Simulation summary

Q: What does HSE06 give for the (110) tetragonal Nb$_{5}$Mo$_{4}$Ru surface (P4/mmm) (6.8 Å film)?
A: The calculated E$_{g}$ is 0.00 eV.

Task: estimate the HSE06 result for the (11-20) surface of Sr2AgO2Br (R-3m) (8.0 Å film).
Answer: calculated E$_{g}$ 3.39 eV

Task: estimate the HSE06 result for rhombohedral PtPdNi$_{2}$ (R3m).
Answer: calculated E$_{g}$ 0.00 eV

Q: What does GW (G0W0 from PBEsol) give for rhombohedral Hf$_{4}$Te$_{3}$SeH$_{4}$I$_{4}$ (R3m)?
A: The calculated E$_{g}$ is 2.20 eV.

Q: What does HSE06 give for ScAsTe (Pnma)?
A: The calculated E$_{g}$ is 0.51 eV.

Task: estimate the sX-LDA result for the (101) tetragonal RaCd$_{2}$P$_{2}$ surface (I4/mmm) (12.2 Å film).
Answer: calculated E$_{g}$ 0.82 eV

Q: What does PBEsol0 give for orthorhombic Li$_{6}$TaBiO$_{8}$ (Fmm2)?
A: The calculated E$_{g}$ is 4.59 eV.

Task: estimate the HSE06 result for the (110) orthorhombic Mn$_{5}$Fe$_{2}$Ni$_{3}$ surface (Cmmm) (9.3 Å film).
Answer: calculated E$_{g}$ 0.00 eV

Q: What does PBEsol give for the (11-20) trigonal Ca$_{2}$SnTe$_{3}$ surface (P-3m1) (11.1 Å film)?
A: The calculated E$_{g}$ is 0.75 eV.

Q: What does HSE06 give for the (100) tetragonal Co$_{2}$PtNi surface (I4/mmm) (3.6 Å film)?
A: The calculated E$_{g}$ is 0.00 eV.

Task: estimate the sX-LDA result for the (11-20) surface of CdCN2 (R-3m) (12.3 Å film).
Answer: calculated E$_{g}$ 2.88 eV

Q: What does HSE06 give for the (11-20) surface of TaW2MoN4 (P-6m2) (4.3 Å film)?
A: The calculated E$_{g}$ is 0.00 eV.